- InGaZnO4 in the amorphous phase, O atom (bonded to 2 In and 2 Ga; 3.76 Å from the defect) at interstitial H (charge +1; as a hydroxyl; nearest metals Ga at 2.4 Å, Ga at 2.6 Å, In at 2.7 Å, In at 2.8 Å and In at 2.8 Å): r²SCAN (remark: not checked against measurements; a learned potential made the glass; without the cell's charged background, about 0.2 eV higher per unit of positive charge; with the core hole its sign may differ) O 1s XPS binding energy shift (initial-state approximation) referenced to the mean of all O sites in the defect-free film 0.75 eV, change in the atom's initial-state O 1s binding energy on introducing the defect 0.15 eV